First-principles data

Formula	Case	Theory	Remark	Result
an isolated pair of neutral N and Ru atoms	lowest electronic state found, the interaction energy over the bare nuclei's repulsion	scalar-relativistic r2SCAN	not checked against measurements	screening function at an interatomic distance of 0.15 Å 0.342; screening function at an interatomic distance of 0.2 Å 0.268; screening function at an interatomic distance of 0.25 Å 0.211; screening function at an interatomic distance of 0.3 Å 0.165; screening function at an interatomic distance of 0.35 Å 0.131; screening function at an interatomic distance of 0.4 Å 0.105
S–Br pair (neutral atoms, isolated)	lowest state found, φ defined by V(r) = (Z_1Z_2e²/4πε_0r)φ(r)	scalar-relativistic r2SCAN	not checked against measurements	screening function at an interatomic distance of 1.1 Å 0.00940; screening function at an interatomic distance of 1.2 Å 0.00650; screening function at an interatomic distance of 1.3 Å 0.00430; screening function at an interatomic distance of 1.4 Å 0.00269; screening function at an interatomic distance of 1.5 Å 0.00152; screening function at an interatomic distance of 1.6 Å 0.000703
He–B pair (neutral atoms, isolated)	lowest state found, φ defined by V(r) = (Z_1Z_2e²/4πε_0r)φ(r)	scalar-relativistic r2SCAN	not checked against measurements	screening function at an interatomic distance of 0.25 Å 0.376; screening function at an interatomic distance of 0.3 Å 0.318; screening function at an interatomic distance of 0.35 Å 0.266; screening function at an interatomic distance of 0.4 Å 0.220; screening function at an interatomic distance of 0.45 Å 0.181; screening function at an interatomic distance of 0.5 Å 0.148
Fe–Re pair (neutral atoms, isolated)	lowest state found, φ defined by V(r) = (Z_1Z_2e²/4πε_0r)φ(r)	scalar-relativistic r2SCAN	not checked against measurements; lacks spin-orbit coupling, which matters here	screening function at an interatomic distance of 1.6 Å 0.000122; screening function at an interatomic distance of 1.8 Å -2.56e-05; screening function at an interatomic distance of 2 Å -9.32e-05